Simulation summary

Q: What does r2SCAN molecular dynamics give for the recoil ejection of H from the surface of β-phase Si$_{3}$N$_{4}$(0001) functionalized with 6.0 OH nm⁻² and 6.0 NH nm⁻² (7.51 eV H recoil perpendicular to and away from the surface, site 0.07 Å below the outermost atom, 1 H–O surface bond, cell area 1.50 nm², 0 K, one run)?
A: The outward normal displacement of H at t = 1.43 fs is 0.54 angstrom, the outward normal displacement of H at t = 2.99 fs is 1.07 angstrom, the outward normal displacement of H at t = 4.86 fs is 1.55 angstrom, the outward normal displacement of H at t = 8.01 fs is 2.04 angstrom and the outward normal displacement of H at t = 12.76 fs is 2.53 angstrom.

Q: What does r2SCAN molecular dynamics give for the recoil ejection of H from the surface of Si(100)-(2×1), with one OH and one H on each dimer, and every OH on the same side of the row (outermost H atom with 1 H-O bond to the surface, 5.482 eV recoil along the outward surface normal, 1.18 nm² cell, 0 K, single trajectory)?
A: The outward normal displacement of H at t = 1.75 fs is 0.53 angstrom, the outward normal displacement of H at t = 4.09 fs is 1.02 angstrom, the outward normal displacement of H at t = 8.78 fs is 1.53 angstrom, the outward normal displacement of H at t = 16.12 fs is 2.02 angstrom and the outward normal displacement of H at t = 24.48 fs is 2.53 angstrom.